PBEsol predicts that orthorhombic Cu2Sn3Al [#42] (uniaxially strained by -3.6% along [010], zero transverse strain) has a calculated band gap of 0.00 eV.